formula, system, method, conduction band minimum below the vacuum level [eV]
GaRhSe₃, two-dimensional crystal, LDA, 5.0